Simulation summary

RPBE predicts that O at the Σ75 (3 -4 0)/(2 -11 10) 52.2° asymmetric GB in CsCl-type NiAl (lowest-energy configuration from the search, coverage 1.63 nm⁻²) (remark: not checked against measurements; the solute changed the boundary's structure; a lower structure may exist; may depend on the cell's size) has an average segregation energy per impurity atom with respect to its preferred site in bulk NiAl (negative = favourable) of -2.45 eV.